Simulation summary

crystal	space group	case	theory	remark	result
Bi1 In2 La1 Se4	P2/m, monoclinic	-	PBEsol	-	lowest zone-centre optic mode frequency (negative when imaginary) 31.82 1/cm; spectral reflectance at 589 nm 48.18 %; refractive index at a wavelength of 589 nm 4.089; extinction coefficient at 589 nm 2.380; refractive index at a wavelength of 193 nm 0.915; extinction coefficient at 193 nm 1.889
Cr4 Ga1 Mo1	F-43m, cubic	-	HSE06	-	lowest zone-centre optic mode frequency (negative when imaginary) 183.0 1/cm
O6 Pb2 Sn1 Ti1	Fm-3m, cubic	-	PBEsol	-	lowest zone-centre optic mode frequency (negative when imaginary) -139.0 1/cm; ⟨ε∞⟩ 7.190; mean long-wavelength refractive index 2.681; extraordinary minus ordinary refractive index 0.000
Bi1 F1 Te1	P3m1, trigonal	-	SevenNet-l3i5+D3(BJ) (machine-learned potential)	-	lowest zone-centre optic mode frequency (negative when imaginary) 101.3 1/cm
HfWV2C4	C2/m	-	PBEsol	-	lowest zone-centre optic mode frequency (negative when imaginary) 68.27 1/cm
S2 W1	-	sheet, -0.5% equibiaxial in-plane strain	GFN1-xTB (tight binding)	-	lowest zone-centre optic mode frequency (negative when imaginary) 310.1 1/cm
Sr3 Tl1	P4/mmm, tetragonal	-	PET-OMat-S (machine-learned potential)	-	lowest zone-centre optic mode frequency (negative when imaginary) 43.96 1/cm
Au1 Rh1 S2	P2/c, monoclinic	-	r2SCAN	-	lowest zone-centre optic mode frequency (negative when imaginary) 56.85 1/cm
Bi2 P2 Ti3 Zr1	P3m1, trigonal	-	PET-OMat-S (machine-learned potential)	-	lowest zone-centre optic mode frequency (negative when imaginary) 65.04 1/cm
C2H2Cl4	P2_1/c, monoclinic	-	SevenNet-l3i5+D3(BJ) (machine-learned potential)	-	lowest zone-centre optic mode frequency (negative when imaginary) 17.55 1/cm
S4 Se4 Ta1 W3	Imm2, orthorhombic	-	rVV10	-	lowest zone-centre optic mode frequency (negative when imaginary) 19.80 1/cm
B2 N1 Sb1	-	sheet, +2.25% equibiaxial in-plane strain	r2SCAN	-	lowest zone-centre optic mode frequency (negative when imaginary) 140.7 1/cm
Cu2Mn2TeO6	C2/m	-	PET-OMat-S (machine-learned potential)	not the ground state	lowest zone-centre optic mode frequency (negative when imaginary) -129.8 1/cm
Al5P3As2	C2	-	MACE-MPA-0+D3(BJ) (machine-learned potential)	-	lowest zone-centre optic mode frequency (negative when imaginary) 125.4 1/cm
Al2 Cd3 Sr1	P6/mmm, hexagonal	-	HSE06	-	lowest zone-centre optic mode frequency (negative when imaginary) 42.52 1/cm
C2 N2 Se1	Cmce, orthorhombic	external pressure of 6 GPa	HSE06+D3(BJ)	-	lowest zone-centre optic mode frequency (negative when imaginary) -26.11 1/cm